According to HSE06 ΔSCF on r2SCAN geometries, am-InGaZnO4 (no defects) (remark: such values missed their lab check; a learned potential made the glass) has a change in the mean binding-energy difference O 1s less Ga 2p (relative to crystalline β-Ga2O3, mean over 8 quenched samples) of -0.25 eV, a change in the mean binding-energy difference O 1s less Ga 2p (relative to crystalline β-Ga2O3, lowest of 8 quenched samples) of -0.46 eV, a change in the mean binding-energy difference O 1s less Ga 2p (relative to crystalline β-Ga2O3, highest of 8 quenched samples) of -0.16 eV, a 1 × standard deviation of the change in the average binding-energy difference, O 1s minus Ga 2p, over 8 melt-quenched models of 0.09 eV, a change in the mean binding-energy difference O 1s less In 3d (relative to crystalline In2O3, mean over 8 quenched samples) of 0.11 eV and a change in the mean binding-energy difference O 1s less In 3d (relative to crystalline In2O3, lowest of 8 quenched samples) of -0.02 eV.
According to LAK ΔSCF on r2SCAN geometries, non-crystalline Ga-Zn oxide of metal composition Ga:Zn = 1:2 (quenched, defect-free, sample ID 2) (remark: such values missed their lab check; a learned potential made the glass) has a shift in the mean binding-energy separation (O 1s minus Ga 2p) with respect to crystalline β-Ga2O3 of -0.15 eV and a Δ[E_B(O 1s) − E_B(Zn 2p)] (mean binding energies, relative to crystalline ZnO) of -0.36 eV.
According to r2SCAN ΔSCF, non-crystalline Ga-Zn oxide of metal composition Ga:Zn = 1:1 (quenched, defect-free, sample ID 2) (remark: such values missed their lab check; a learned potential made the glass) has a shift in the mean binding-energy separation (O 1s minus Ga 2p) with respect to crystalline β-Ga2O3 of -0.14 eV and a Δ[E_B(O 1s) − E_B(Zn 2p)] (mean binding energies, relative to crystalline ZnO) of -0.25 eV.
According to HSE06 ΔSCF on r2SCAN geometries, amorphous InGaZnO_x (In/Ga/Zn molar ratio 5/1/6) (no defects) (remark: such values missed their lab check; a learned potential made the glass) has a change in the mean binding-energy difference O 1s less Ga 2p (relative to crystalline β-Ga2O3, mean over 4 quenched samples) of -0.44 eV, a change in the mean binding-energy difference O 1s less Ga 2p (relative to crystalline β-Ga2O3, lowest of 4 quenched samples) of -0.54 eV, a change in the mean binding-energy difference O 1s less Ga 2p (relative to crystalline β-Ga2O3, highest of 4 quenched samples) of -0.26 eV, a 1 × standard deviation of the change in the average binding-energy difference, O 1s minus Ga 2p, over 4 melt-quenched models of 0.12 eV, a change in the mean binding-energy difference O 1s less In 3d (relative to crystalline In2O3, mean over 4 quenched samples) of -0.07 eV and a change in the mean binding-energy difference O 1s less In 3d (relative to crystalline In2O3, lowest of 4 quenched samples) of -0.09 eV.
At the r2SCAN ΔSCF level, non-crystalline Ga-Zn oxide of metal composition Ga:Zn = 2:1 (quenched, defect-free, sample ID 2) (remark: such values missed their lab check; a learned potential made the glass) shows a shift in the mean binding-energy separation (O 1s minus Ga 2p) with respect to crystalline β-Ga2O3 of -0.16 eV and a Δ[E_B(O 1s) − E_B(Zn 2p)] (mean binding energies, relative to crystalline ZnO) of -0.02 eV.
At the HSE06 ΔSCF on r2SCAN geometries level, amorphous In-Ga-Zn oxide (In:Ga:Zn = 5:1:3) (defect-free) (remark: such values missed their lab check; a learned potential made the glass) shows a change in the mean binding-energy difference O 1s less Ga 2p (relative to crystalline β-Ga2O3, mean over 4 quenched samples) of -0.42 eV, a change in the mean binding-energy difference O 1s less Ga 2p (relative to crystalline β-Ga2O3, lowest of 4 quenched samples) of -0.62 eV, a change in the mean binding-energy difference O 1s less Ga 2p (relative to crystalline β-Ga2O3, highest of 4 quenched samples) of -0.25 eV, a 1 × standard deviation of the change in the average binding-energy difference, O 1s minus Ga 2p, over 4 melt-quenched models of 0.15 eV, a change in the mean binding-energy difference O 1s less In 3d (relative to crystalline In2O3, mean over 4 quenched samples) of -0.02 eV and a change in the mean binding-energy difference O 1s less In 3d (relative to crystalline In2O3, lowest of 4 quenched samples) of -0.09 eV.
According to LAK ΔSCF on r2SCAN geometries, am-Ga2O3 (quenched, defect-free, sample ID 3) (remark: such values missed their lab check; a learned potential made the glass) has a shift in the mean binding-energy separation (O 1s minus Ga 2p) with respect to crystalline β-Ga2O3 of -0.06 eV.
At the r2SCAN ΔSCF level, amorphous InGaZnO_x (In/Ga/Zn molar ratio 1/1/2) (no defects) (remark: such values missed their lab check; a learned potential made the glass) shows a change in the mean binding-energy difference O 1s less Ga 2p (relative to crystalline β-Ga2O3, mean over 6 quenched samples) of -0.23 eV, a change in the mean binding-energy difference O 1s less Ga 2p (relative to crystalline β-Ga2O3, lowest of 6 quenched samples) of -0.34 eV, a change in the mean binding-energy difference O 1s less Ga 2p (relative to crystalline β-Ga2O3, highest of 6 quenched samples) of -0.09 eV, a 1 × standard deviation of the change in the average binding-energy difference, O 1s minus Ga 2p, over 6 melt-quenched models of 0.08 eV, a change in the mean binding-energy difference O 1s less In 3d (relative to crystalline In2O3, mean over 6 quenched samples) of 0.15 eV and a change in the mean binding-energy difference O 1s less In 3d (relative to crystalline In2O3, lowest of 6 quenched samples) of 0.10 eV.